DFT results

Compound & Symmetry & System & Functional & Remark & Specific surface energy [J m-2] \\
\hline
URuSi & Pnma & (010) slab & r2SCAN meta-GGA & - & 1.63 \\
Sr2PBr & R-3m & (10-17) surface & r²SCAN+rVV10 & - & 0.55 \\
Ag₂MoO₄ & Fd-3m & (100) slab & r²SCAN+rVV10 & may be polar & 1.01 \\
KSc₂F₇ & Cmmm & (110) slab & r2SCAN meta-GGA & perhaps lowered by a distortion & 1.22 \\
Pb₂TeSe & R-3m & (21-34) slab & r²SCAN+rVV10 & - & 0.42 \\
BaCaTi₂O₆ & P4/mmm & (102) slab & r2SCAN meta-GGA & - & 1.14 \\
MnFeGa₂ & P4/mmm & (110) slab & r2SCAN meta-GGA & - & 1.55 \\
TlNbO₄ & P2/c & (010) slab & r2SCAN meta-GGA & - & 0.61 \\
Cd2ZnS3 & Imm2 & (132) surface & r²SCAN+rVV10 & - & 0.61 \\
beta-SeO₂ & Pmc2₁ & (210) slab & r²SCAN+rVV10 & perhaps lowered by a distortion & 0.42 \\
Cu₂InGaTe₄ & I-4 & (101) slab & r2SCAN meta-GGA & - & 0.40 \\
ThHf₂Co₉ & R-3m & (10-11) slab & r2SCAN meta-GGA & - & 2.23 \\
CuGaSeS & I212121 & (011) surface & r2SCAN meta-GGA & - & 0.50 \\
CsCl-type YRh & - & (111) slab & r2SCAN meta-GGA & - & 1.52 \\
Pm₂Se₅ & Cmcm & (010) slab & r²SCAN+rVV10 & - & 0.18 \\
Mn₃Co₈Si₅ & Pm-3m & (221) slab & r2SCAN meta-GGA & - & 2.58 \\
Co₉Ge₄B₂ & I-42m & (001) slab & r2SCAN meta-GGA & - & 1.66 \\
Tl3TaSe4 & I-43m & (110) surface & r2SCAN meta-GGA & may be polar & 0.49 \\
Li₂BaMg₁₀ & Fmmm & (001) slab & r2SCAN meta-GGA & - & 0.70 \\
PdTe₂ & P-3m1 & (0001) slab & r2SCAN meta-GGA & - & 0.18 \\
In3AsP2 & Cc & (101) surface & r2SCAN meta-GGA & - & 0.67 \\
Pd₅Ge & C2/m & (110) slab & r²SCAN+rVV10 & - & 1.75 \\
BiReO4 & Cmcm & (102) surface & r2SCAN meta-GGA & - & 1.03 \\
L12 Fe₃Ni & - & (221) slab & r2SCAN meta-GGA & - & 2.40 \\